First-principles data

r2SCAN molecular dynamics gives one impact of a neutral 50 eV Ar atom on α-quartz SiO$_{2}$(0001) with 9.7 geminal silanols per nm² after 9.7 OH per nm² were exchanged for Cl (perpendicular incidence, path 1.93 Å from Cl lying 0.7 Å above the top and 0.54 Å from O lying 1.4 Å below the top, slab temperature 0 K, at the time of largest force on the projectile) (remark: one trajectory, not a mean) a force on the bombarding species of 39.7 eV/Å, a projectile distance to the closest oxygen atom of 1.42 Å and an E$_{k}$(projectile) of 18.63 eV.